First-principles data

TASK run on tetragonal EuCuSF [P4/nmm], +1% strain applied along the [001] axis finished: largest on-site spin moment = 6.592 μB
r²SCAN+rVV10 run on monoclinic InFeGaF6 [C2] finished: largest on-site spin moment = 3.586 μB
MGGAC run on KCr2F7 [Cmmm] (remark: not the ground state) finished: largest on-site spin moment = 2.842 μB
HLE17 run on orthorhombic BaYb2NiO5 [Immm], -0.75% strain applied along the [001] axis (remark: 4f moments left out) finished: largest on-site spin moment = 1.573 μB
PBE+U run on Ni2Mn3GaO8 [P2/c] finished: largest on-site spin moment = 3.880 μB
optPBE-vdW run on MoBr4 [C2/m], +1.6% uniaxial strain along [001] finished: largest on-site spin moment = 0.754 μB
DFT (r2SCAN) run on monoclinic MgCd2Ni2O5 [Cm] finished: largest on-site spin moment = 1.600 μB
LDA (VWN) run on monoclinic Pt2FeNi2Si2 [C2/m], uud state finished: largest on-site spin moment = 1.647 μB
HISS run on triclinic FeRh2S4 [P-1], uniaxial [001] strain of +2%, laterally clamped (remark: doubtful: the result may owe much to the strain of another method's geometry) finished: largest on-site spin moment = 1.776 μB
hybrid DFT (HSE06) run on V2Ti2O7 [Fd-3m], on the lattice of Al2Ti2O7 (remark: doubtful: two programs disagree under PBEsol) finished: largest on-site spin moment = 1.921 μB
DFT (LDA) run on tetragonal LiMnBi [P4/nmm] finished: largest on-site spin moment = 3.634 μB
HSE06+D3(BJ) run on W2VS4Se2 [P3m1], spins ferromagnetic finished: largest on-site spin moment = 1.227 μB